1. TiCdTeO6 in P312: MACE-MPA-0 (machine-learned potential) Voigt–Reuss–Hill shear modulus 47.22 GPa, polycrystalline Young's modulus (Hill) 124.0 GPa, single-crystal elastic constant C11 239.2 GPa, single-crystal elastic constant C12 115.4 GPa, single-crystal elastic constant C13 61.23 GPa, single-crystal elastic constant C33 122.7 GPa
2. Ru4NbWTi2 in P4/mmm: MACE-MPA-0 (machine-learned potential) (remark: doubtful: the cell is unstable against strain in DFT) Voigt–Reuss–Hill shear modulus 44.12 GPa, polycrystalline Young's modulus (Hill) 124.0 GPa, single-crystal elastic constant C11 293.1 GPa, single-crystal elastic constant C12 164.3 GPa, single-crystal elastic constant C13 207.6 GPa, single-crystal elastic constant C33 230.6 GPa
3. InGa5Sb6 in P31m: PET-OMAD-S (machine-learned potential) Voigt–Reuss–Hill shear modulus 24.33 GPa, polycrystalline Young's modulus (Hill) 62.30 GPa, single-crystal elastic constant C11 81.45 GPa, single-crystal elastic constant C12 34.62 GPa, single-crystal elastic constant C13 24.44 GPa, single-crystal elastic constant C33 95.14 GPa
4. GaN in Cmc2_1: GGA-PBEsol Voigt–Reuss–Hill shear modulus 108.0 GPa, polycrystalline Young's modulus (Hill) 271.9 GPa, single-crystal elastic constant C11 345.3 GPa, single-crystal elastic constant C12 127.4 GPa, single-crystal elastic constant C13 91.42 GPa, single-crystal elastic constant C33 384.4 GPa; vs observed: GaN (P63mc): shear modulus 118 GPa, Young's modulus 294 GPa